{"compound": "Cu₄Hg₂SiGeS₄Se₄", "space_group": "P1", "system": "at a pressure of 2 GPa", "method": "HSE06 hybrid DFT", "a [angstrom]": 6.607, "cell length b [angstrom]": 6.664, "c-axis lattice parameter [angstrom]": 7.905, "crystal density [g/cm^3]": 5.987, "mean distance to the closest neighbouring atom [angstrom]": 2.288, "shortest Ge–neighbor distance in the first coordination shell [angstrom]": 2.226}